Calculated properties

When Au3 Hf1 [Pmmn, #59] ((011) top surface, current along [100], single crystal, fully diffuse surfaces, setting with a < b) is calculated with r2SCAN + a Boltzmann size-effect model (remark: not checked against measurements; its bulk resistivity comes from a calculation that missed its lab check), the ρ(295 K) of a square wire, w = h = 5 nm is 61.1 micro-ohm cm, the ρ(295 K) of a square wire, w = h = 10 nm is 40.5 micro-ohm cm and the ρ(295 K) of a square wire, w = h = 20 nm is 30.5 micro-ohm cm. We ran RPBE + a Boltzmann size-effect model on Au2 In1 Lu2 [P4/mbm, #127] ((110) single crystal, transport along [001], fully diffuse surface scattering (p = 0)) (remark: not checked against measurements; its bulk resistivity comes from a calculation that missed its lab check; the phonons aren't converged; the lattice has imaginary phonons at 295 K in one or more functionals) and found that its ρ(295 K) of a square wire, w = h = 5 nm is 29.6 micro-ohm cm, its ρ(295 K) of a square wire, w = h = 10 nm is 26.4 micro-ohm cm and its ρ(295 K) of a square wire, w = h = 20 nm is 24.8 micro-ohm cm. When In1 Pd2 [Pnma, #62] ((111) single crystal, transport along [1-10], fully diffuse surface scattering (p = 0)) is calculated with r2SCAN + a Boltzmann size-effect model (remark: not checked against measurements; its bulk resistivity comes from a calculation that missed its lab check), the ρ(295 K) of a square wire, w = h = 5 nm is 64.4 micro-ohm cm, the ρ(295 K) of a square wire, w = h = 10 nm is 41.3 micro-ohm cm and the ρ(295 K) of a square wire, w = h = 20 nm is 29.5 micro-ohm cm.